Task: estimate the BEEF-vdW on rev-vdW-DF2 geometries result for an ordered monolayer of the carboxylic acid C5H10O2 (R-COOH → RCOO* + ½ H2, R = butyl) on (111) face of bare rhodium (remark: this kind of calculation missed its lab check).
Answer: packing density with the lowest energy per molecule (out of 4.02, 4.6 and 5.36) 4.02 molecules/nm²

Q: What does r²SCAN+rVV10 on rev-vdW-DF2 geometries give for an ordered monolayer of C6H6O (R-OH → RO* + ½ H2, R = phenyl) on (110) face of bare tantalum (remark: this kind of calculation missed its lab check; at one density or more, a ring has leant over, and binds through its carbons)?
A: The packing density with the lowest energy per molecule (out of 3.72, 4.35 and 5.21) is 3.72 molecules/nm².

Q: What does rev-vdW-DF2 give for an ordered monolayer of the thiol C2H6S (R-SH → RS* + H*, R = ethyl, H* on a surface anion) on uncoated GaN(10-10) substrate (remark: this kind of calculation missed its lab check)?
A: The packing density with the lowest energy per molecule (out of 2.43, 3.04 and 4.06) is 3.04 molecules/nm².

Task: estimate the BEEF-vdW on rev-vdW-DF2 geometries result for an ordered monolayer of the alkyne C20H38 (R-C≡CH → RCC* + ½ H2, R = octadecyl) on (111) face of bare nickel (remark: this kind of calculation missed its lab check).
Answer: packing density with the lowest energy per molecule (out of 3.85, 4.81 and 5.5) 3.85 molecules/nm²

Task: estimate the rev-vdW-DF2 result for an ordered monolayer of the phosphonic acid C11H26NO3P (R-PO(OH)2 → RPO3H* + ½ H2, R = 11-aminoundecyl) on (111) face of bare aluminum (remark: this kind of calculation missed its lab check).
Answer: packing density with the lowest energy per molecule (out of 3.63, 4.15 and 4.84) 3.63 molecules/nm²

Q: What does r²SCAN+rVV10 on rev-vdW-DF2 geometries give for an ordered monolayer of the thiol C6H5F9S (R-SH → RS* + ½ H2, R = 1H,1H,2H,2H-perfluorohexyl) on uncoated TiN(100) substrate (remark: this kind of calculation missed its lab check)?
A: The packing density with the lowest energy per molecule (out of 2.8, 3.2 and 3.74) is 3.20 molecules/nm².

Task: estimate the BEEF-vdW on rev-vdW-DF2 geometries result for an ordered monolayer of the amine C10H6F17N (R-NH2 → RNH2*, R = 1H,1H,2H,2H-perfluorodecyl) on bare Cu(100) (remark: this kind of calculation missed its lab check).
Answer: packing density with the lowest energy per molecule (out of 2.25, 2.63 and 3.16) 2.63 molecules/nm²

Task: estimate the rev-vdW-DF2 result for an ordered monolayer of the phosphonic acid C11H26NO3P (R-PO(OH)2 → RPO3H* + H*, R = 11-aminoundecyl, H* on a surface anion) on rutile SnO2, clean (110) surface (remark: this kind of calculation missed its lab check; sensitive to the slab's thickness; at one density or more, not every molecule is bonded to the surface; at one density or more, a proton has passed between the heads, so the equation gives their average form; at one density or more, protons moved, so the layer isn't quite the equation's product).
Answer: packing density with the lowest energy per molecule (out of 2.33, 3.11 and 4.66) 2.33 molecules/nm²

Task: estimate the rev-vdW-DF2 result for an ordered monolayer of the thiol C12H10S (R-SH → RS* + H*, R = biphenyl-4-yl, H* on a surface anion) on bare wurtzite ZnO(10-10) (remark: this kind of calculation missed its lab check).
Answer: packing density with the lowest energy per molecule (out of 2.39, 2.98 and 3.98) 2.98 molecules/nm²